Computed values

Q: What does r2SCAN meta-GGA give for a neutral aluminum antisite on the yttrium site in trigonal Al3Sc2YN6 (space group #164) (48-atom cell, from the pure elements)?
A: The defect formation enthalpy ΔHf is 1.05 eV.

Q: What does DFT-LDA give for a (11-20) film of InGaTe (about 8 Å thick)?
A: The calculated electronic band gap is 0.00 eV.

Task: estimate the HSE06 hybrid DFT result for tetragonal HfBa2S2Se2(100) surface (space group #139) (12.3 Å film).
Answer: ionization potential (IP) 4.87 eV

Task: estimate the HSE06 hybrid DFT result for tetragonal AuBa2O4(001) surface (space group #139) (19.3 Å film).
Answer: density of states within about 0.2 eV of the Fermi energy 0.049 states/eV per atom

Q: What does TM give for a phosphorus-for-selenium substitution (site 2 of 2) in trigonal Zr3S3Se2Te (space group #156) (25% P)?
A: The density of states within about 0.4 eV of the Fermi energy is 0.236 states/eV per atom.

Q: What does DFT (PBEsol) give for orthorhombic Pt3Cs2S4 (space group #69)?
A: The calculated electronic band gap is 1.54 eV.

Q: What does r2SCAN meta-GGA give for a 2D slab of monoclinic WNb2S5Se (space group #8) (1 layer)?
A: The density of states within about 0.2 eV of the Fermi energy is 0.625 states/eV per atom.

Task: estimate the r2SCAN+D4 result for hexagonal AlCu5(10-10) surface (space group #189) (3.8 Å film).
Answer: surface energy 2.09 J/m²